Compound & Symmetry & Case & Functional & Remark & Ionization potential [eV] \\
\hline
SrHgO2 & - & (11-20) film, about 12 Å thick, with Zn for the outermost Hg & HSEsol & - & 5.4 \\
K$_2$NaNbO$_4$ & I$\bar{4}$, tetragonal & (100) surface plane, film thickness 8.6 Å & HSE06 & - & 5.5 \\
Cd2SnSiP4 & I-4 & (100) surface, 5.8 Å film & LDA & - & 5.0 \\
In2S3 & P21/m & (010) surface, 13.6 Å film & LDA & - & 5.9 \\
cubic BaF2 & Fm-3m & (110) surface, 10.9 Å film & HISS+SOC & - & 8.6 \\
Sc2Te3 & Fddd & (001) surface, 6.1 Å film & HISS & - & 5.5 \\
Cs2TlVSe4 & I-42m & (100) surface, 12.7 Å film & PBEsol & - & 5.3 \\
Cd$_2$Se$_3$Zn & Imm2, orthorhombic & (010) surface plane, film thickness 18.9 Å & LDA & - & 5.8 \\
MgN$_2$Zr & Pnma, orthorhombic & (100) surface plane, film thickness 9.6 Å & PBEsol & - & 4.3 \\
BeTe$_2$Zn & P3m1, trigonal & (11$\bar{2}$0) surface plane, film thickness 8.2 Å & PBEsol+D3(BJ) & - & 5.4 \\
Br$_2$Cl$_4$PtTl$_2$ & I4/mmm, tetragonal & (101) surface plane, film thickness 17.1 Å & PBEsol & - & 6.5 \\
AgScTe$_2$ & P$\bar{4}$2$_1$m, tetragonal & (101) surface plane, film thickness 15.1 Å & BEEF-vdW & - & 5.3 \\
Br$_2$Cl$_4$Rb$_2$Ti & I4/mmm, tetragonal & (100) surface plane, film thickness 14.3 Å & LDA & - & 6.7 \\
Ag$_3$PSe$_4$ & Pmn2$_1$, orthorhombic & (100) surface plane, film thickness 11.8 Å & r2SCAN & - & 5.4 \\
Cd$_2$HgMg$_2$Te$_5$ & Imm2, orthorhombic & (100) surface plane, film thickness 9.2 Å & MS0 & - & 5.6 \\
Al$_2$SSi & I$\bar{4}$2d, tetragonal & (110) surface plane, film thickness 7.8 Å & HSE06 & - & 5.5 \\
ordered SnS$_{0.25}$Se$_{1.75}$ & Cm, monoclinic & 2D sheet, layer number N = 1 & LDA & doubtful & 6.0 \\
AgHg2AlSe4 & I-42m & (100) surface, 9.0 Å film & HSE06 & - & 6.5 \\
Cl$_6$In$_2$Zr & C2/m, monoclinic & (001) surface plane, film thickness 5.7 Å & HSE06 & - & 7.1 \\
BeSeTe$_2$Zn$_2$ & P3m1, trigonal & (11$\bar{2}$0) surface plane, film thickness 4.1 Å & BEEF-vdW & - & 5.9 \\
Sr2Sb2Te & I4/mmm & (100) surface, 8.6 Å film & r2SCAN & - & 4.4 \\
Ag$_2$MgS$_4$Ti & I$\bar{4}$, tetragonal & (100) surface plane, film thickness 11.3 Å & HSE06 & - & 6.6 \\
Au2BrI & - & sheet & MS2 & doubtful & 4.9 \\
Cd$_2$MgSTe$_2$ & P3m1, trigonal & (11$\bar{2}$0) surface plane, film thickness 11.0 Å & r2SCAN+D4 & - & 5.8 \\
rutile GeO2 & P42/mnm & (100) surface, 8.9 Å film & HSE06@PBE & - & 9.8 \\
Cl$_2$H$_2$MnO & Pnma, orthorhombic & (100) surface plane, film thickness 8.9 Å & HSE06 & - & 6.9 \\
Ag$_2$CaS$_4$Sn & I$\bar{4}$2m, tetragonal & (100) surface plane, film thickness 15.3 Å & optB88-vdW & - & 5.8 \\
B2S2O9 & C2 & sheet, 3 layers & r2SCAN+D4 & - & 9.9 \\
wurtzite lithium bromide & - & (10$\bar{1}$0) surface plane, film thickness 7.2 Å & r2SCAN+rVV10 & - & 7.5 \\
gallium tantalate & I4$_1$md, tetragonal & (100) surface plane, film thickness 9.8 Å & r2SCAN & - & 7.7 \\
AgHS & Ama2, orthorhombic & (110) surface plane, film thickness 8.6 Å & HSE12s & - & 6.2 \\
Ag$_2$S$_2$Sr & P$\bar{3}$m1, trigonal & (0001) surface plane, film thickness 20.7 Å & LDA & - & 5.0 \\